[vdW-DF2] MgSc3Ru2 (space group P4/mmm, #123): volume per atom = 19.8 Å³ per atom
[PBEsol] In5Al3P8 (space group R3m): calculated electronic band gap = 1.09 eV